titanium disilicide (Fddd), C54-type, lattice parameters ordered b < a < c, equal triaxial tension by DFT-PBEsol (remark: past the first instability in r2SCAN) → σ_hyd (tensile, mean linear strain 10%) 22.7 GPa, σ_hyd (tensile, mean linear strain 11%) 22.9 GPa, σ_hyd (tensile, mean linear strain 12%) 23.0 GPa, σ_hyd (tensile, mean linear strain 14%) 23.1 GPa, σ_hyd (tensile, mean linear strain 16%) 22.8 GPa, σ_hyd (tensile, mean linear strain 18%) 22.3 GPa
4H-SiC(000-1) surface with every top C atom bearing one H, once 4.1 H/nm² have been adsorbed, removal of one surface atom as CH4(g), 0.98 nm² surface cell by rev-vdW-DF2//r2SCAN+rVV10 (remark: not checked against measurements; a rebuilt layer, which a real surface needn't reach; an upper bound; on the hexagonally stacked one of this polytype's two terraces) → energy of removal at the most favourable site found, using surface ligands where any are needed 1.90 eV
amorphous In-Ga-O with In:Ga = 1:5, O atom (bonded to 2 In and 1 Ga; 3.23 Å from the defect) at interstitial H (charge +1; as a hydroxyl; nearest metals Ga at 2.3 Å, Ga at 2.6 Å, Ga at 2.8 Å, Ga at 2.8 Å and Ga at 2.8 Å) by DFT-r2SCAN (remark: such values missed their lab check; a learned potential made the glass; the sign means little, as η is near 1) → NQCC C_Q for ¹⁷O 4.53 MHz, EFG asymmetry parameter η 0.91
SiO2 on pseudomorphic Si0.75Ge0.25(001) with the in-plane lattice constant of Si, Si dangling bond (backed by two Si and one Ge, a model of the Pb1 centre) near the interface, 1.0 Å into the Si0.75Ge0.25 from interface 1, total charge 0, reaction: Si-H → H in one of that atom's back bonds by r2SCAN + transition-state theory with a kT/h prefactor (remark: one path at one site in one model; the same calculation in HSE06 missed its lab check) → log10 of the forward rate constant (s⁻¹) from the ZPE-corrected barrier at 125 °C -11.2, log10 of the forward rate constant (s⁻¹) from the ZPE-corrected barrier at 400 °C -1.1
Si(001)–SiO2 interface, Si atom (bonded to 4 Si at 2.34 to 2.37 Å; 4.4 Å from the defect's centre; 2.4 Å into the Si from the interface) at P on Si's site with added H (charge 0; 3.2 Å into the Si from the interface) in a stack by PBEsol ΔSCF on HSE06 geometries (remark: atoms' shifts narrowly missed their lab check; one small model of the interface; the frozen core made Si's shifts 12% too large in test molecules) → BE(Si 2p) − mean BE(Si 2p inside defect-free Si) -0.20 eV, Si 2p core-level shift in the initial-state approximation, relative to the average for atoms inside the silicon in the absence of the defect -0.30 eV, final-state contribution to the Si 2p core-level shift relative to the mean line inside defect-free Si 0.10 eV
first intermediate in the cleavage of the Si–O bond of the SiO2 cluster model Si(OH)3-OSi(OH)3 by HF in aqueous solution, 2 further explicit waters, etchant at 1 mol/L, associative path; at this point: adduct by ωB97M-V/SMD//B3LYP-D4 → Wiberg bond order between the central Si and the leaving O 0.56, q_IAO(central Si) 1.93 e, IAO charge on the leaving O -1.04 e, WBI(Si–F, new bond) 0.48
the gas-phase dissociative ionization e⁻ + GaMe3(thf) → GaMe2(thf) + CH3⁺ + 2 e⁻, thf: tetrahydrofuran by PBE0-D3(BJ)//ωB97X-D3(BJ) (remark: not checked against measurements) → thermodynamic energy threshold E_thr at 0 K 13.26 eV
hydroxylated α-cristobalite SiO2(101) (single silanols, 4.9 OH/nm²), reaction O-H* + Si(OMe)4 + MeNH2 → O-Si(OMe)3* + MeOH + MeNH2 (first ligand exchange), 1.63 nm² supercell by transition-state theory on HSE06-D3(BJ)//r2SCAN+rVV10 with a ωB97M-V cluster correction (remark: r2SCAN+rVV10 missed its lab check on barriers; the products lie above the transition state) → log10(kf/s⁻¹) at 100 °C starting from the adsorbed pre-reaction complex 5.4, log10(kf/s⁻¹) at 200 °C starting from the adsorbed pre-reaction complex 6.8, log10(kf/s⁻¹) at 300 °C starting from the adsorbed pre-reaction complex 7.6, log10(kf/s⁻¹) at 400 °C starting from the adsorbed pre-reaction complex 8.2
tantalum diboride (P6/mmm), rhodium diffusion by exchange with a vacancy, occupying the Ta lattice site, associated with a missing Ta atom by DFT-r2SCAN → Bader charge of Rh in the lowest-energy configuration -0.17 e, m_Rh, lowest-energy state 0 Bohr magnetons, defect-induced volume change upon relaxation, lowest-energy state -2.1 Å3, shortest Rh-B distance in the lowest-energy state 2.11 Å, shortest Rh-Ta distance in the lowest-energy state 2.68 Å
a-SiO2 on a-InGaZnO4 (model 2), In atom (bonded to 4 O at 2.07 to 2.25 Å and 1 N at 2.09 Å; bonded to the added N; 1.6 Å into the amorphous InGaZnO4 from the interface) at an O vacancy with 2 N in place of 2 O beside it (charge 0; 1.3 Å into the amorphous InGaZnO4 from the interface) in a stack by PBEsol ΔSCF on HSE06 geometries (remark: atoms' shifts narrowly missed their lab check; one small model of the interface; includes a wider rearrangement of the stack; atoms move off their sites) → In 3d binding energy shift with respect to the same atom without the defect 0.18 eV, initial-state component of the In 3d CLS vs. the same atom in the defect-free cell 0.28 eV, core-hole screening contribution to the In 3d shift with respect to the same atom in the absence of the defect -0.10 eV
the reaction Ni(acac)2(g) + SiH4(g) → NiSi(s) + 2 Hacac(g) + H2(g), Hacac: acetylacetone (enol), acac: acetylacetonate by ωB97M-V with measured sublimation enthalpies and rev-vdW-DF2's formation energy of the solid (remark: this method missed its lab check) → enthalpy change of the reaction at 298 K -1.80 eV
OsSi (Pm-3m), free-standing 0.76 nm thick (111) film, 9 atomic layers, both faces Si-terminated by RPBE on rescaled r2SCAN geometries (remark: this method missed its lab check on elements' work functions) → WF 5.03 eV
the reaction HfNI2* → HfI2* + N* on Hf/N-terminated HfN(100) by r2SCAN+rVV10//rev-vdW-DF2 (remark: the same calculation in rev-vdW-DF2 missed its lab check) → ETS − EIS, with the adsorbed reactant as initial state 3.13 eV
zincite (zinc oxide), potassium at the zinc position, charge 0, spin 1/2, about Cs symmetry, nucleus: Zn with 4 O at 1.94 to 2.07 Å, 2.07 Å from the atom with the most spin by r2SCAN on HSE06 geometries (remark: the isotropic part lacks core polarization) → isotropic hyperfine coupling constant of ⁶⁷Zn -12.0 MHz, b(⁶⁷Zn) (hyperfine convention A∥ = a + 2b) 2.08 MHz
In-Ga-Zn oxide (amorphous, 3:1:2 metal atomic ratio), O atom (bonded to 2 In and 1 Zn; 3.72 Å from the defect) at interstitial H (charge -1; as a hydroxyl; nearest metals In at 2.5 Å, In at 2.6 Å, Zn at 2.6 Å, Zn at 2.7 Å and Zn at 2.7 Å) by LAK on r2SCAN geometries (remark: such values missed their lab check; a learned potential made the glass; metals trap two of the electrons, and in HSE06 such forms are almost never as stable as charge +1; includes a lasting rearrangement of the glass) → NQCC C_Q for ¹⁷O 4.95 MHz
amorphous Ga-Zn-O with Ga:Zn = 1:1, Zn atom (with a share of the trapped electrons; neighbours O at 1.90 and 2.01 Å; nearest metal Zn at 2.38 Å; 1.88 Å from the defect) at an O vacancy (charge 0; the missing O was bonded to 4 Zn; nearest metals Zn at 1.8 Å, Zn at 1.8 Å, Zn at 1.9 Å, Zn at 3.0 Å and Ga at 3.3 Å) by LAK on r2SCAN geometries (remark: such values missed their lab check; a learned potential made the glass) → nuclear quadrupole coupling constant C_Q of ⁶⁷Zn 41.8 MHz, EFG asymmetry parameter η 0.66
amorphous Ga-Zn-O with Ga:Zn = 1:2, 12 O atoms (those within 4 Å of the defect) at interstitial H (charge -1; as H on metal; nearest metals Zn at 1.7 Å, Zn at 1.7 Å, Zn at 2.6 Å, Ga at 2.7 Å and Zn at 2.7 Å) by DFT-r2SCAN (remark: not checked against measurements; a learned potential made the glass; usually not the lowest form at this charge; without the cell's charged background, about 0.2 eV higher per unit of positive charge) → average initial-state O 1s core-level binding energy shift relative to the same atoms in the defect-free structure -0.19 eV
polar orthorhombic (Pca21) HfO2 with Y on 12.5% of the cation sites and W on 6.25% of the cation sites, zero pressure, one Hf26Y4W2O64 SQS by DFT-r2SCAN (remark: not checked against measurements) → arithmetic mean of the Voigt and Reuss bulk moduli 185 GPa, Hill-averaged shear modulus 100 GPa
Ni2Al3 (P-3m1), F migration by the interstitial mechanism, in the fastest direction, within the (001) plane by r2SCAN+rVV10 + harmonic transition-state theory on rescaled r2SCAN geometries and vibrations (remark: not checked against measurements; the barrier within one plane is at rougher settings; one saddle of the network is mostly a move of host atoms, with an assumed prefactor; one hop wasn't confirmed by a DFT saddle, so a barrier may be higher; reaching this path from the most stable site may cost more) → log10 diffusivity (m²/s, T = 100 °C) -22.5, log10 diffusivity (m²/s, T = 400 °C) -15.6, log10 diffusivity (m²/s, T = 800 °C) -12.3, diffusion activation energy Q (from the slope of the Arrhenius plot at 400 °C) 1.15 eV, base-10 logarithm of the Arrhenius prefactor for diffusion in m²/s at 400 °C -6.9
CHC(C)O* dissociation into CCO* and CH* on Ir(100) by rev-vdW-DF2 (remark: not checked against measurements) → ΔE of reaction with adsorbates at infinite separation -1.02 eV
a shorted capacitor of wurtzite AlN (0001) between Pt(111) electrodes, 8 cation planes thick, fcc Pt strained to fit the film, abrupt single-domain model, with 1/3 N removed for each outermost cation at its top interface, polarized toward the top interface by LDA on r2SCAN+rVV10 geometries (remark: not checked against measurements; an electrode reconstructed; an electrode reconstructed in the reference capacitor) → Δ(E_CBM − EF) at the top interface relative to the stoichiometric termination -1.88 eV
elementary step HCOOH* → COOH* + H* on N(CH3)2-covered Mo(110) with 4.5 preadsorbed N(CH3)2 per nm², surface cell area 1.12 nm² by RPBE//rev-vdW-DF2 (remark: the layer rearranges into a higher form than its reference, and a lower one may exist; the reactant is unbound in this method, so this means little) → ETS − EIS, with the adsorbed reactant as initial state 0.34 eV
alpha-gallium nitride, fluorine–indium complex (F(N)–In(Ga)), charge +1, spin 1/2, about Cs symmetry, nucleus: Ga with 4 N at 1.93 to 1.97 Å, 5.52 Å from the atom with the most spin, mean of 2 alike by PBEsol on HSE06 geometries (remark: this charge is never the stable one; the isotropic part lacks core polarization) → gallium-69 contact hyperfine constant 26.8 MHz, axial hyperfine coupling constant b of ⁶⁹Ga (with A∥ = a + 2b) 1.17 MHz
gas-phase reaction of Ru(CH2CHCH2)2(cod) and BH3 yielding RuH(CH2CHCH2)(cod) and BH2CH2CHCH2, cod: 1,5-cyclooctadiene by transition-state theory with Eckart tunneling on ωB97M-V//ωB97X-D3(BJ) (remark: not checked against measurements; one step's saddle wasn't found in DFT) → log10 rate constant (cm3 molecule-1 s-1, 100 °C, high-P limit) -20.1, log10 rate constant (cm3 molecule-1 s-1, 200 °C, high-P limit) -18.7, log10 rate constant (cm3 molecule-1 s-1, 300 °C, high-P limit) -17.8, log10 rate constant (cm3 molecule-1 s-1, 400 °C, high-P limit) -17.1